Calculated properties

r2SCAN predicts that SrMgAl₂ (space group No. 63) has a crystal density of 2.59 g/cc, a formation energy with respect to competing phases of 29 meV atom⁻¹, an energy of cohesion of 2.87 eV per atom and a Fermi-level density of states of 0.46 per eV per atom.